We ran r2SCAN+rVV10 on a 4-atom Cu cluster on Ti(0001) (unreacted with the surface) (remark: this method missed its lab check; the slab's magnetism may be an artefact) and found that its energy of the heaped or upright form less the flat-lying form is 1.22 eV.
When an isolated neutral O–Cu atom pair (lowest electronic state found) is calculated with scalar-relativistic r2SCAN, the energy of the next electron configuration found above the lowest at 1.1 Å separation is 0.12 eV, the energy of the next electron configuration found above the lowest at 1.2 Å separation is 0.35 eV, the energy of the next electron configuration found above the lowest at 1.3 Å separation is 0.54 eV, the energy of the next electron configuration found above the lowest at 1.4 Å separation is 0.71 eV and the energy of the next electron configuration found above the lowest at 1.5 Å separation is 0.86 eV.
We ran r2SCAN meta-GGA on a Zn atom (neighbours O at 1.89, 2.01, 2.01 and 2.14 Å; nearest metal Zn at 2.72 Å; 2.88 Å from the defect) at interstitial H (charge +1; as a hydroxyl; nearest metals In at 2.6 Å, In at 2.7 Å, In at 2.8 Å, Ga at 2.8 Å and Zn at 2.9 Å) in amorphous InGaZnO4 (cooled at 270 K/ps) (remark: such values missed their lab check; a learned potential made the glass; includes a lasting rearrangement of the glass) and found that its ⁶⁷Zn quadrupole coupling constant (C_Q) is -24.1 MHz and its asymmetry parameter η of the electric field gradient tensor is 0.79.
When a zirconium vacancy defect paired with a silicon substitutional on hafnium in hafnium zirconate (HfZrO4) in Pc, #7 (polar orthorhombic phase, Hf and Zr in alternate (001) planes, charge -4, C1 symmetry, local vibrational mode: the 2nd highest of 4, mainly a stretch of O-Si) is calculated with PBEsol at r2SCAN's lattice (remark: its lab check passed, but had no case like this), the harmonic frequency ω is 871 1/cm.
We ran r2SCAN meta-GGA on N on O's site in amorphous In2O3 (charge -1, as a nitride ion, with N bonded to In at 2.07 Å, In at 2.11 Å, In at 2.11 Å, In at 2.19 Å) (remark: a learned potential made the glass) and found that its highest harmonic vibrational frequency of the defect atoms (host fixed) is 671 1/cm and its Bader partial charge on that nitrogen is -1.51 e.
When hexagonal ZnO (P63mc) in which Zr substitutes for 2.08% of the Zn (dopant concentration 8.8×10²⁰ cm⁻³) (periodic array of neutral dopants, at the undoped r2SCAN lattice, no spin-orbit coupling) is calculated with TASK on r2SCAN geometries (remark: not checked against measurements), the valence-band shift ΔE_v relative to the undoped crystal, aligned at the host cores is -0.005 eV, the valence-band-edge spectral weight after doping is 86 %, the percentage contribution of zirconium to the valence band maximum (VBM) is 0.1 %, the CBM shift upon doping, with host-core alignment is -0.084 eV, the conduction-band-edge spectral weight after doping is 98 % and the CBM weight on Zr is 0.8 %.
We ran r2SCAN on r2SCAN+rVV10 geometries on a C atom (in a molecule with no bond to the surface; bonded to 3 F and C; one of 2 alike) of intact adsorbed hexafluoroacetylacetone (enol) on hydroxylated α-Al2O3(0001), with 15.3 bridging OH per nm² (coverage 0.73 per nm²) (remark: at best metastable, as a reacted form is lower; less sure, as electrons probably drifted into a level that the hole pulls down) and found that its net Bader charge of the core-ionized carbon atom, core-hole charge included is 0.91 e and its increase in the adsorbate's Bader electron population with the core hole (an overestimate of the charge transfer) is 0.14.
When the reaction Si-H + H2O → Si-OH + H2 of one molecule with one Si-H bond in amorphous SiCN:H dielectric whose H atomic fraction is 21% (represented by Si46N32C26H28) (at one 1.49 Å bond picked for a low transition state, with the attacked Si bonded to 1 H, 1 N and 2 C, and the leaving H to 1 Si) is calculated with PBE0-D3(BJ) on r2SCAN+rVV10 geometries (remark: not checked against measurements; the glass is a bond-switching model; this glass's gap and easiest reactions may be those of defects), the energy of the pre-reaction complex relative to the gas-phase molecule and the bare glass is -0.82 eV.
We ran r2SCAN+rVV10//rev-vdW-DF2 on the reaction TiBr4* + H* → TiBr3* + HBr* on Al-terminated γ-TiAl(110) (remark: this method puts whole depositions too far uphill; the energy of spin polarization is rev-vdW-DF2's; the slab's lower magnetic state isn't used) and found that its energy change of the surface reaction, each species adsorbed on its own is 2.17 eV.
When one Ga atom on a defect-free, freestanding hexagonal SiO2 bilayer is calculated with HSE06+rVV10 on r2SCAN+rVV10 geometries (remark: the same calculation in r2SCAN+rVV10 missed its lab check), the binding energy at the global-minimum site with respect to the free atom, positive if bound is 0.18 eV and the energy of the transition state for crossing the sheet, with the free atom as zero is 0.62 eV.
When the gas-phase ion-pair formation e⁻ + MnMe(CO)3 → MnMe(CO)2⁻ + CO⁺ + e⁻ is calculated with PBE0-D3(BJ)//ωB97X-D3(BJ) (remark: not checked against measurements; the double hybrid and the other functionals disagree; a ground state's spin is unsure), the reaction threshold energy from thermochemistry at 0 K is 13.38 eV.
We ran r2SCAN + SOC on BaPt2 in Fd-3m (r2SCAN structure) and found that its Sharvin conductance per unit area through the (001) plane is 0.368 ×10¹⁵ S/m², its Sharvin conductance per unit area through the (110) plane is 0.369 ×10¹⁵ S/m² and its Sharvin conductance per unit area through the (111) plane is 0.363 ×10¹⁵ S/m².
When SiGe (F-43m) at a substitutional Bi doping level of 8.7×10²⁰ cm⁻³ (Ge-site dopant fraction x = 3.7%) (ordered alloy, periodic array of neutral dopants, at the undoped r2SCAN lattice, no spin-orbit coupling) is calculated with r2SCAN meta-GGA (remark: the same calculation in HSE06 missed its lab check), the E_F − E_V is 0.977 eV, the electron conductivity effective mass is 0.379 m_e and the ω_p (unscreened) is 1.78 eV.
We ran B2GP-PLYP-D3(BJ)//ωB97X-D3(BJ) on gaseous MoCl3(NMe2)⁻ (quartet, anion of: trichloro(dimethylamido)molybdenum) and found that its relative electronic energy of the doublet state (quartet = 0) is 0.52 eV.
We ran HSE06 hybrid DFT on a tantalum interstitial defect in β-trisilicon tetranitride in P6_3/m, #176 (charge +3, spin 1, about S6 symmetry, nucleus: N with 3 Si at 1.69 to 1.74 Å, 4.47 Å from the atom with the most spin, mean of 6 alike) and found that its nitrogen-14 hyperfine interaction tensor eigenvalue closest to zero is 0.41 MHz, its ¹⁴N A-tensor eigenvalue of intermediate magnitude is 0.44 MHz, its A(¹⁴N) principal value (largest in magnitude) is 0.88 MHz and its core spin-polarisation contribution to the ¹⁴N Fermi contact term is -0.08 MHz.
When an Al atom (in CH3AlCl; bonded to C and Cl, and to 2 N and Al of the surface) of reacted AlMe2Cl (split into CH3AlCl (on Al and N) and CH3 (on Al)) on AlN(10-10) (clean surface) (coverage 1.08 per nm²) is calculated with HSE06 ΔSCF on r2SCAN+rVV10 geometries (remark: its lab check passed, but had no case like this; its calibration, in a metal, may not carry over; other products may be lower), the Al 2p3/2 BE (vs. E_vac of the adsorbate-free surface, one-point calibration to experiment) is 78.80 eV.
We ran r2SCAN+rVV10 on CH3 adsorbed on Si0.5Ge0.5(100)-(2×1), with one H on each dimer atom (coverage 0.82 per nm², intact) (remark: one random arrangement of the alloy; at best metastable, as a reacted form is lower in r2SCAN+rVV10; a bond of the surface opens) and found that its Q_Bader(adsorbate), net is -0.70 e, its ΔE_vac on adsorption is -0.14 eV and its absolute Hirshfeld spin moment of the adsorbate is 0.06 Bohr magnetons.
We ran harmonic transition-state theory on r2SCAN+rVV10//rev-vdW-DF2 on CHOH* → HCO* + H* on Al/Sc-terminated Al3Sc(111) (remark: the same calculation in rev-vdW-DF2 missed its lab check on barriers) and found that its log10(k_1/s⁻¹), forward step, T = 200 °C is 6.5, its log10(k_1/s⁻¹), forward step, T = 300 °C is 7.7, its log10(k_1/s⁻¹), forward step, T = 400 °C is 8.5 and its log10(k_rev/s⁻¹) at 300 °C, per site at unit coverages is 1.4.
When SiH2I2* -> SiH2I* + I* on IrSi(011) with Si termination, in the b < a < c setting is calculated with harmonic transition-state theory on RPBE//rev-vdW-DF2 (remark: it probably has a faster way to split; the saddle is mainly another motion than the bond's breaking; further bonds break past the saddle), the log10(k_rev/s⁻¹) at 300 °C, per site at unit coverages is -4.6 and the log10 of the reactive sticking probability at 300 °C is -8.0.
When near-interfacial oxygen vacancy in the SiO2/Si(110) system (3.5 Å into the amorphous SiO2 from interface 1, at a site bonded to 2 Si) is calculated with r2SCAN meta-GGA (remark: one site in one model; one charge is only metastable; the same calculation in HSE06 missed its lab check), the +1/0 trap level above the silicon valence band edge is -1.92 eV.
We ran r2SCAN meta-GGA on the Zr adatom on ZrSi2(021) (C49 structure, Si-terminated) (ideal cut) (remark: this method missed its lab check on pure metals' adatoms; a lower form of the defect may exist; uses lower magnetic states in which it wasn't relaxed; another, rearranged cut of this plane is lower; this ideal face wouldn't be stable in equilibrium) and found that its migration energy E_m for motion along [100] is 1.37 eV and its Q_∥ (E_f + E_m) for diffusion parallel to [100], stoichiometric crystal at 300 °C is 3.36 eV.
When an isolated neutral H–Lu atom pair (lowest electronic state found, relative to the separate atoms) is calculated with scalar-relativistic ωB97M-V (remark: not checked against measurements), the interatomic potential at 0.3 Å is 484.3 eV, the interatomic potential at 0.35 Å is 330.2 eV, the interatomic potential at 0.4 Å is 233.6 eV, the interatomic potential at 0.45 Å is 169.2 eV, the interatomic potential at 0.5 Å is 124.5 eV and the interatomic potential at 0.6 Å is 69.83 eV.
We ran harmonic transition-state theory on RPBE//rev-vdW-DF2 on H atom transfer from adsorbed CH3CH2CH to the Al-terminated Al3Ta(110) surface, leaving CH3CH2C* and found that its log10(k_1/s⁻¹), forward step, T = 200 °C is 3.2, its log10(k_1/s⁻¹), forward step, T = 300 °C is 4.9, its log10(k_1/s⁻¹), forward step, T = 400 °C is 6.2 and its log10(k_rev/s⁻¹) at 300 °C, per site at unit coverages is 10.4.
We ran DFT (PBEsol) on molybdenum (Mo) in Im-3m, #229 (in shear on (123) along [11-1], other stresses relaxed) and found that its shear component of the Cauchy stress at an imposed shear strain of 21% is 18.0 GPa, its shear component of the Cauchy stress at an imposed shear strain of 24.5% is 18.4 GPa, its shear component of the Cauchy stress at an imposed shear strain of 26.2% is 18.2 GPa and its shear component of the Cauchy stress at an imposed shear strain of 28% is 17.3 GPa.
When the gas-phase dissociative ionization e⁻ + AlMe(SiH3) → AlMe⁺ + SiH3 + 2 e⁻ is calculated with B2GP-PLYP-D3(BJ)//ωB97X-D3(BJ) (remark: not checked against measurements), the reaction threshold energy from thermochemistry at 0 K is 9.14 eV.
We ran PBEsol on HSE06 geometries on As on O's site in monoclinic HfO2 in P21/c (charge 0, spin 1/2, on the O site with 3 Hf at a mean 2.08 Å, about C1 symmetry, nucleus: Hf with 6 O at 2.06 to 2.28 Å and 1 As at 2.50 Å, 2.5 Å from the atom with the most spin) (remark: this charge is never the stable one; the isotropic part lacks core polarization) and found that its A_iso(¹⁷⁷Hf) is 81.9 MHz and its axial part (A∥ − A_iso)/2 of the ¹⁷⁷Hf hyperfine tensor is 8.27 MHz.
When Ru_4 on fully CH3-terminated Si(111) (one CH3 on each top Si atom) (lowest form found, unreacted with the surface) is calculated with DFT (PBEsol) (remark: the same calculation in r2SCAN+rVV10 missed its lab check; may include a change of the surface itself; an atom lies within the surface; includes the cost of raising sunken adatoms to the surface), the energy released per atom when isolated adatoms aggregate into the cluster (positive if exothermic) is -2.39 eV.
When an O atom (bonded to 2 In and 1 Ga; 3.44 Å from the defect) at an O vacancy (charge +2; the missing O was bonded to 1 In and 3 Zn; nearest metals Zn at 2.2 Å, In at 2.3 Å, Zn at 2.5 Å, Zn at 2.5 Å and Zn at 3.4 Å) in a-InGaZnO (In:Ga:Zn = 3:1:2) is calculated with r2SCAN meta-GGA (remark: such values missed their lab check; a learned potential made the glass), the C_Q(¹⁷O) is 5.84 MHz and the asymmetry parameter η of the electric field gradient tensor is 0.37.
When the vacancy-mediated Al self-diffusion jump in Al2Y in Fd-3m, #227 (2.78 Å jump with fractional vector 0, -0.25, 0.25) is calculated with DFT (PBEsol) (remark: not checked against measurements), the migration barrier is 0.81 eV.
We ran PBE0-D3(BJ) on r2SCAN+rVV10 geometries on one N2 molecule in hydrogenated amorphous SiC with 42 atomic percent hydrogen (simulated as Si40C44H60) (at one cell's lowest site, centred 2.08 Å from the nearest atom of the undisturbed glass, closest contact N to H 2.01 Å) (remark: not checked against measurements; the glass is a bond-switching model) and found that its binding energy of the dissolved species in the host (free gas as zero, negative if bound) is 0.31 eV.
When an ordered monolayer of the phosphonic acid C2H7O3P (R-PO(OH)2 → RPO3H* + ½ H2, R = ethyl) on pristine (100) facet of Cu (5.26 molecules per nm², 2 per cell) is calculated with optB88-vdW on rev-vdW-DF2 geometries (remark: not checked against measurements; a proton has passed between the heads, so the equation gives their average form), the per-molecule reaction energy ΔE_r (from the uncoated surface and gaseous reactant, ΔE_r < 0 favorable) is -2.00 eV.
We ran ωB97M-V//ωB97X-D3(BJ) on gaseous MoCpBr (name: bromo(cyclopentadienyl)molybdenum) (remark: not checked against measurements) and found that its IP_vert is 6.78 eV, its adiabatic ionization energy (AIE) is 6.60 eV, its EA_vert is 0.93 eV, its adiabatic electron affinity is 1.00 eV and its vertical detachment energy of the anion is 0.98 eV.